Task: estimate the r2SCAN result for tetragonal Ca₈FeGe (P4/nmm, no. 129).
Answer: density 2.05 g/cm³, energy above competing phases 110 meV/atom, cohesive energy 2.63 eV/atom and states at Fermi level 0.52 per eV per atom

Q: What does r2SCAN give for monoclinic MgN₄Si₂Zn (P2₁, no. 4)?
A: The density is 4.02 g/cm³, the energy above competing phases is -1 meV/atom and the cohesive energy is 5.13 eV/atom.

Q: What does r2SCAN give for stannite Cu2HgGeS4 (I-42m)?
A: The density is 5.52 g/cm³, the energy above competing phases is -1 meV/atom and the cohesive energy is 3.37 eV/atom.
In experiments on it, the density is 5.5339 g/cm³ (tetragonal, low-temperature modification, X-ray density).

Q: What does r²SCAN+rVV10 give for KNaCu6S4 (C2/m)?
A: The density is 4.75 g/cm³, the energy above competing phases is 24 meV/atom and the cohesive energy is 3.80 eV/atom.

Q: What does r2SCAN give for trigonal Co₃Li₂Ni₃O₉Ti (P31m, no. 157)?
A: The density is 5.74 g/cm³ and the cohesive energy is 5.11 eV/atom.

Q: What does r2SCAN give for rhombohedral Al₃Ga₅O₁₆Zn₄ (R3m, no. 160)?
A: The density is 5.60 g/cm³, the energy above competing phases is 26 meV/atom and the cohesive energy is 5.02 eV/atom.

Q: What does r2SCAN give for orthorhombic InS (Pnnm, no. 58)?
A: The density is 4.44 g/cm³.
As measured, it has a density of 5.18 g/cm³.

Q: What does r²SCAN+rVV10 give for monoclinic AuO₃Sr₂ (C2/m, no. 12)?
A: The density is 7.33 g/cm³, the energy above competing phases is 57 meV/atom and the cohesive energy is 4.84 eV/atom.